Task: estimate the r²SCAN+D4 result for C16H2Br2F10N4 (space group P-1) (at 4 GPa).
Answer: direction-averaged hole mass m_h (harmonic mean) 2.063 m_0

Task: estimate the vdW-DF2 result for niobium digermanide (NbGe2) (space group I4/mmm, No. 139) ((001) biaxial strain, ε = +0.75%).
Answer: near-Fermi-level density of states (DOS, window half-width ≈ 0.2 eV) 0.402 states/eV per atom, avg. Fermi velocity v_F 5.822 10⁵ m/s, ΔE vs. the undeformed cell 1.419 meV atom⁻¹ and ⟨σ_∥⟩ (tension positive) 1.657 GPa